[HISS] Fr2SnI4, (100) film, about 9 Å thick (on the ordered crystal's own axes): electron affinity = 3.29 eV